Calculated properties

ordered Sn₀.₇₅Si₀.₂₅S₂ [C2/m, #12], atomically thin sheet, layer count 1 by HSE06@PBE => calculated band-gap energy 2.02 eV
InAlPAs [R3m], Si substituting for P, under +3% of biaxial strain in the (0001) plane (on the ordered crystal's own axes), 1 in 7 by DFT-r2SCAN => calculated widest DOS gap near the Fermi level EF 1.299 eV, calculated HOMO-LUMO gap 0.000 eV
barium nitride (Ba₂N) [R-3m, #166], (11-20) facet, 7.8 Å slab by DFT-PBEsol => density of states within about 0.2 eV of the Fermi energy 0.395 states/eV per atom
cadmium antimonide (CdSb) [Pbca, #61], (010) facet, 8.3 Å slab by DFT (LDA) => conduction band minimum below the vacuum level 4.01 eV
Ir, (111) film, about 11 Å thick by PW91 => density of states within about 0.2 eV of the Fermi energy 1.131 states/eV per atom
indium gallium aluminum arsenide (In₃Ga₂AlAs₆) [P3m1, #156], Sn incorporated on the As sublattice (SnAs) (site 6 of 6), 1 of 18 replaced by DFT (LDA) (remark: doubtful: it includes the strain energy of another functional's geometry) => substitution energy E_sub 1.63 eV
manganese cobalt silicide (MnCoSi) [Pnma, #62] by DFT (LDA) => E_f -0.44 eV atom⁻¹
SiS₂, (110) thin film, ca. 14 Å thick, outermost sulfur exchanged for oxygen by DFT-PBE => ⟨dNN⟩ 2.029 Å, vertical distance between the top and bottom atoms 12.53 Å, distance from a substituted site to the nearest host atom in the film 1.534 Å